First-principles data

DFT (PBEsol) predicts that Ta2Ge (space group P-3m1) has a cell volume per atom of 17.8 Å³/atom.

DFT (PBEsol) gives Ag2PdSiO4 (space group #119) a crystal density of 7.367 g/cm³, a ⟨dNN⟩ of 1.963 Å, a unit-cell edge length a of 4.477 Å, a lattice parameter c of 9.316 Å and a mean Si-site bond distance (CN = 2) of 1.619 Å.

DFT-LDA gives Co2B (space group I4/mcm) a unit-cell edge length a of 4.870 Å, a lattice parameter c of 4.112 Å, a crystal density of 8.765 g/cm³, a ⟨dNN⟩ of 2.078 Å, a shortest bond length from Co to its first coordination sphere of 2.089 Å and a longest Co bond length in the first coordination shell of 2.610 Å. Experiment gives it a = 5.015, c = 4.22 Å (tetragonal) and a density of 8100 kg/m³, or 8.1 g/cm³.

SevenNet-0 (machine-learned potential) gives InGaAlP3 (space group Cm) (-4.5% uniaxial strain along [010], other dimensions held) a strain energy of 16.99 meV/atom and a σ (uniaxial, tension positive) of -5.480 GPa.

SevenNet-0 (machine-learned potential) predicts that ordered Sc0.875Al0.125N (space group #12) has an enthalpy of formation of -1.84 eV per atom.

DFT (PBEsol) predicts that Ge2SiN4 (space group #122) (under biaxial strain of -2% in the (001) plane) has a strain energy of 7.485 meV/atom and an average of the two in-plane principal stresses (tension taken as positive) of -5.417 GPa.

DFT-LDA gives SnSi4CGe4 (space group #160) (at 3 GPa) (remark: doubtful) a density of states within about 0.2 eV of the Fermi energy of 0.131 states/eV per atom.

HSE06@PBE gives Ga4Te2SeS (space group #156) a theoretical E_gap of 0.48 eV.

r2SCAN meta-GGA predicts that CoRhAs (space group #189) has a density of states within about 0.2 eV of the Fermi energy of 0.599 states/eV per atom, a near-EF spin polarization of -50.22 % and a maximum site-projected spin moment of 1.527 Bohr magnetons.

DFT (PBEsol) predicts that Fe2RuNi2 (space group #107) (with the lattice vectors of Fe2CoNi2) (remark: doubtful) has a density of states within about 0.2 eV of the Fermi energy of 1.031 states/eV per atom, a near-EF spin polarization of -1.79 % and a maximum site-projected spin moment of 2.446 Bohr magnetons.

GW (G0W0@PBE) gives CdI2-type MgI2 (space group P-3m1) a theoretical min. direct gap of 5.452 eV.

DFT-LDA predicts that ScAgI4 (space group #10) has a hole conductivity effective mass (directional harmonic mean) of 0.526 m_e, a polycrystalline shear modulus in the Voigt-Reuss-Hill approximation of 9.01 GPa, an E_VRH of 23.34 GPa and a νH of 0.295.